With DFT (r2SCAN), we obtain for crystalline ScTa on an a-Al2O3 substrate, interfacial oxygen 2 nm⁻² (remark: a learned potential made the glass; this method failed its lab check) a Φm,eff of 3.544 eV.
With DFT (r2SCAN), we obtain for crystalline Ta3TiN4 on an a-HfO2 substrate, interfacial oxygen 2 nm⁻² (remark: a learned potential made the glass; this method failed its lab check) a Φm,eff of 4.184 eV.
Calculations on Ni3Au on amorphous SiO2 with DFT (r2SCAN) (remark: a learned potential made the glass) yield a Φm,eff of 4.527 eV, a work function Φ of the detached electrode of 4.777 eV and an ideal work of separation with unrelaxed surfaces of 0.309 J/m^2.
Calculations on Nb3Zr on an a-ZrO2 substrate with DFT (r2SCAN) (remark: a learned potential made the glass; this method failed a lab check: effective work function on HfO₂) yield a Φm,eff of 3.768 eV.
Calculations on crystalline MoZr on an a-HfO2 substrate, interfacial oxygen 7 nm⁻² with DFT (r2SCAN) (remark: a learned potential made the glass; this method failed its lab check) yield a Φm,eff of 3.366 eV.
Calculations on crystalline RuZn on an a-Al2O3 substrate, interfacial oxygen 4.5 nm⁻² with DFT (r2SCAN) (remark: a learned potential made the glass; this method failed its lab check) yield a Φm,eff of 5.425 eV.
Calculations on crystalline Nb3TaC4 on an a-Al2O3 substrate, interfacial oxygen 2 nm⁻² with DFT (r2SCAN) (remark: a learned potential made the glass; this method failed its lab check) yield a Φm,eff of 4.980 eV.
Calculations on largely disordered Al3Pt on an a-HfO2 substrate, interfacial oxygen 4.5 nm⁻² with DFT (r2SCAN) (remark: a learned potential made the glass; this method failed its lab check) yield a Φm,eff of 3.374 eV.
Calculations on crystalline Ag3Ti on an a-HfSiO4 substrate, interfacial oxygen 2 nm⁻² with DFT (r2SCAN) (remark: a learned potential made the glass; this method failed its lab check) yield a Φm,eff of 4.526 eV.
Calculations on crystalline Hf3Zr on an a-HfSiO4 substrate, interfacial oxygen 4.5 nm⁻² with DFT (r2SCAN) (remark: a learned potential made the glass; this method failed its lab check) yield a Φm,eff of 3.919 eV.
With DFT (r2SCAN), we obtain for crystalline HfZrC2 on an a-HfSiO4 substrate, interfacial oxygen 4.5 nm⁻² (remark: a learned potential made the glass; this method failed its lab check) a Φm,eff of 3.705 eV.
Calculations on largely disordered PbRu on an a-ZrO2 substrate, interfacial oxygen 4.5 nm⁻² with DFT (r2SCAN) (remark: a learned potential made the glass; this method failed its lab check) yield a Φm,eff of 4.589 eV.
With DFT (r2SCAN), we obtain for crystalline RuTi on an a-HfSiO4 substrate (remark: a learned potential made the glass; this method failed its lab check) a Φm,eff of 4.358 eV.
Calculations on crystalline Hf3WN4 on amorphous HfO2 with DFT (r2SCAN) (remark: a learned potential made the glass; this method failed its lab check) yield a Φm,eff of 4.389 eV.
With DFT (r2SCAN), we obtain for Hf3Ru on an a-ZrO2 substrate (remark: a learned potential made the glass; this method failed a lab check: effective work function on HfO₂) a Φm,eff of 3.676 eV.
Calculations on crystalline MoZn on an a-Al2O3 substrate, interfacial oxygen 2 nm⁻² with DFT (r2SCAN) (remark: a learned potential made the glass; this method failed its lab check) yield a Φm,eff of 4.338 eV.